Simulation summary

Calculations on bct C [I4/mmm] with GW (G0W0 from PBE) yield a computed minimum vertical band gap of 6.068 eV. When C (diamond, Fd-3m) is measured, the smallest direct gap is 7.3 eV (Γ25'v to Γ15c).
Calculations on Al₃As₂Sb [Imm2] (+2% biaxial strain in the (001) plane) with DFT-PBE yield an energy relative to the unstrained structure of 6.121 meV atom⁻¹ and an average in-plane stress (tensile positive) of 1.843 GPa.
With AM05, we obtain for Zn₆SSe₅ [P3m1] a harmonic mean of the directional hole effective masses of 0.320 m_e, a G_VRH of 25.31 GPa, a Hill Young's modulus EH of 67.94 GPa, a c11 of 106.4 GPa and a c12 of 57.67 GPa.
Calculations on TiSi [P4/nmm] with WC (remark: doubtful) yield an average band velocity magnitude at EF of 2.629 10⁵ m/s.